{"compound": "rock-salt LiCl", "space_group": "Fm-3m", "system": "pressurized to 4.5 GPa", "method": "DFT-r2SCAN", "reciprocal of the direction-averaged inverse hole effective mass [m_0]": 1.210}
{"compound": "Mo2 S6 W1", "system": "2D sheet, +2.4% in-plane biaxial strain", "method": "TPSS", "reciprocal of the direction-averaged inverse hole effective mass [m_0]": 2.142}
{"compound": "Ge1 N4 Si2", "space_group": "Pm", "method": "DFT (LDA)", "reciprocal of the direction-averaged inverse hole effective mass [m_0]": 1.075}
{"compound": "SrAgSCl", "space_group": "P4/nmm", "method": "WC", "reciprocal of the direction-averaged inverse hole effective mass [m_0]": 0.818}
{"compound": "O9 Te1 W2", "space_group": "Cmmm", "system": "applied [100]–[001] shear of +3%", "method": "WC", "reciprocal of the direction-averaged inverse hole effective mass [m_0]": 1.767}
{"compound": "t-ZrO₂", "method": "GLLB-SC", "remark": "doubtful", "reciprocal of the direction-averaged inverse hole effective mass [m_0]": 2.168}
{"compound": "Al1 In3 O6", "space_group": "R3", "system": "(10-10) plane strained biaxially by +2%, remaining dimensions unchanged", "method": "DFT (LDA)", "remark": "doubtful", "reciprocal of the direction-averaged inverse hole effective mass [m_0]": 1.574, "E_strained − E_unstrained [meV/atom]": 10.52}
{"compound": "Li2 Nb1 O6 V1", "space_group": "R3", "method": "DFT-PBE", "reciprocal of the direction-averaged inverse hole effective mass [m_0]": 2.747}